DFT results

Task: estimate the r2SCAN, with independent particles result for NaPrZn7Al (space group Pmm2).
Answer: film extinction coefficient at 365 nm 2.80 and refractive index n of the film at 365 nm 1.68